{"compound": "amorphous oxide of In and Ga in the atomic ratio 1:5", "system": "O atom (bonded to 3 Ga; 3.63 Å from the defect) at an O vacancy (charge +2; the missing O was bonded to 3 Ga; nearest metals Ga at 2.1 Å, Ga at 2.4 Å, Ga at 3.0 Å, Ga at 3.1 Å and Ga at 3.6 Å)", "method": "LAK on r2SCAN geometries", "remark": "such values missed their lab check; a learned potential made the glass; includes a lasting rearrangement of the glass", "quadrupole coupling C_Q of ¹⁷O [MHz]": 5.43}
{"compound": "low-density amorphous structure of InGaZnO4 at 4.75 grams per cubic centimetre", "system": "O atom (bonded to 2 In and 1 Ga; 3.92 Å from the defect) at an O vacancy (charge +2; the missing O was bonded to 3 In and 1 Ga; nearest metals In at 2.0 Å, In at 2.2 Å, Ga at 2.4 Å, In at 2.8 Å and Zn at 3.6 Å)", "method": "HSE06 on r2SCAN geometries", "remark": "such values missed their lab check; a learned potential made the glass; includes a lasting rearrangement of the glass", "quadrupole coupling C_Q of ¹⁷O [MHz]": 5.23}